DFT results

F1 O1 V1 (P2$_{1}$/c, no. 14) by r2SCAN+U -> total magnetic moment per atom 0.7 Bohr magnetons per atom
Hf6FeRu5 (Immm) by DFT-r2SCAN -> total magnetic moment per atom 0.0 Bohr magnetons per atom
Cu1 Ga2 Ir2 Mn1 Ti2 (P$\bar{4}$m2, no. 115) by DFT-r2SCAN -> total magnetic moment per atom 0.0 Bohr magnetons per atom
Ca1 La1 Mg1 (I4mm, no. 107) by DFT-r2SCAN -> total magnetic moment per atom 0.0 Bohr magnetons per atom
Ca1 Ni2 O4 (C2/m, no. 12) by r2SCAN+U -> total magnetic moment per atom 0.3 Bohr magnetons per atom
K3 Pu2 Se6 Zr1 (C2/m, no. 12) by r2SCAN+rVV10 -> total magnetic moment per atom 0.9 Bohr magnetons per atom
Br4 Cu1 Mg1 (C2/m, no. 12) by r2SCAN+rVV10 -> total magnetic moment per atom 0.0 Bohr magnetons per atom
NiMn2O6 (C2/m) by r2SCAN+U+rVV10 -> total magnetic moment per atom 0.7 Bohr magnetons per atom
Ce2 Cl9 Na4 (P$\bar{3}$c1, no. 165) by r2SCAN+U -> total magnetic moment per atom 0.2 Bohr magnetons per atom
Ir1 Ni1 Pt2 (R3m, no. 160) by DFT-r2SCAN -> total magnetic moment per atom 0.0 Bohr magnetons per atom
C$_{16}$H$_{12}$CuN$_{8}$ (C2/c, no. 15) by r2SCAN+rVV10 -> total magnetic moment per atom 0.0 Bohr magnetons per atom
Br5 Ce2 F2 (Cmmm, no. 65) by r2SCAN+U -> total magnetic moment per atom 0.1 Bohr magnetons per atom
O9 P2 V2 (Pnma, no. 62) by r2SCAN+U -> total magnetic moment per atom 0.2 Bohr magnetons per atom
O6 Pu1 S1 (P2$_{1}$/c, no. 14) by r2SCAN+U -> total magnetic moment per atom 0.2 Bohr magnetons per atom
Ba2Co3N2 (Cmce) by DFT-r2SCAN -> total magnetic moment per atom 0.0 Bohr magnetons per atom
La2Rh4AsP3 (P-4m2) by DFT-r2SCAN -> total magnetic moment per atom 0.0 Bohr magnetons per atom
Cr3 H1 O6 (Cm, no. 8) by r2SCAN+U -> total magnetic moment per atom 0.7 Bohr magnetons per atom
Mn1 Mo1 Nb6 (I4/mmm, no. 139) by DFT-r2SCAN -> total magnetic moment per atom 0.0 Bohr magnetons per atom
Y6C3S2 (C2/m) by DFT-r2SCAN -> total magnetic moment per atom 0.1 Bohr magnetons per atom
Cd1 Gd1 O1 Sb1 (P4/nmm, no. 129) by DFT-r2SCAN -> total magnetic moment per atom 0.0 Bohr magnetons per atom
Mo1 O6 Sr4 (C2/c, no. 15) by r2SCAN+U -> total magnetic moment per atom 0.0 Bohr magnetons per atom
Co1 Mn1 S4 (P2$_{1}$/c, no. 14) by DFT-r2SCAN -> total magnetic moment per atom 0.0 Bohr magnetons per atom
Li2Tl2PuS4 (C2/m) by DFT-r2SCAN -> total magnetic moment per atom 0.4 Bohr magnetons per atom
Nb1 O4 Pu1 (C2/c, no. 15) by r2SCAN+U -> total magnetic moment per atom 0.0 Bohr magnetons per atom